Simulation summary

r2SCAN meta-GGA run on MnRh2Si (space group P4/mmm, tetragonal) finished: lightness (L*) = 71, CIE a* = 1, color parameter b* = 3, chroma C* = 3